germanium-I, substitutional beryllium dopant | hybrid DFT (HSE06) (remark: further charges may be stable) | E(0/-) - E<sub>VBM</sub>: 0.01 eV | E<sub>CBM</sub> - E(0/-): 0.75 eV | E(-/2-) - E<sub>VBM</sub>: 0.05 eV | E<sub>CBM</sub> - E(-/2-): 0.72 eV; vs lab value: Ge (Fd-3m): defect level above the valence band 0.06 eV (for Be, acceptor), defect level above the valence band 0.023 eV (for Be, acceptor), defect level above the valence band 24.45 meV (for Be, double acceptor, neutral, substitutional), defect level above the valence band 0.02481 eV (for Be, double acceptor, first level, optical ionisation)
Cd<sub>2</sub>SnGeP<sub>4</sub> (I-4), vanadium substitutional on tin | hybrid DFT (HSE06) | E(0/-) - E<sub>VBM</sub>: 0.44 eV | E<sub>CBM</sub> - E(0/-): 0.96 eV
triclinic WO3 (P-1), W vacancy, site 2i at 0.25 0.53 0.72 | hybrid DFT (HSE06) (remark: further charges may be stable) | E(2-/6-) - E<sub>VBM</sub>: 2.49 eV | E<sub>CBM</sub> - E(2-/6-): 0.48 eV
monoclinic hafnium dioxide (P2<sub>1</sub>/c), calcium substitutional on hafnium paired with an indium substitutional on hafnium | hybrid DFT (HSE06) (remark: the host may rearrange around Ca_Hf–In_Hf(0); the host may rearrange around Ca_Hf–In_Hf(-1)) | E(0/-) - E<sub>VBM</sub>: 0.91 eV | E<sub>CBM</sub> - E(0/-): 4.78 eV